First-principles data

- full-Heusler Fe2VSn: r2SCAN root-mean-square displacement of Fe along one axis at 298 K 0.072 angstrom, root-mean-square displacement of V along one axis at 298 K 0.069 angstrom, root-mean-square displacement of Sn along one axis at 298 K 0.068 angstrom
- Ba3SbBO3 [P6_3/mmc, No. 194], evaluated at temperature T = 300 K: r2SCAN+rVV10 phonon frequency below which 50% of the heat is carried for a grain size of 100 nm 54 cm-1, phonon frequency below which 90% of the heat is carried for a grain size of 100 nm 201 cm-1
- Na2TiF6 [P321], at 300 K: r2SCAN median heat-carrier MFP 11 nm, median speed of heat-carrying phonons 2.1 km s⁻¹, median heat-carrier lifetime 5.4 ps
- defect chalcopyrite CdGa2Se4 [I-4, No. 82]: r2SCAN+rVV10 max. phonon frequency 274 cm-1, highest zone-center longitudinal optical phonon frequency 274 cm-1, mean vibrational frequency 152 cm-1, Debye temperature from the first moment of the phonon density of states 292 K, maximum phonon gap width Δω_max 0 cm-1, E_ZPE 28.4 meV/atom